- K4La3PrSe8 (#166): r2SCAN+rVV10 hole mass (in the ab plane) 0.81 m_e, hole mass (along c) 2.9 m_e
- RbNa2NpI6 (#146): r2SCAN+U magnetisation 0.11 T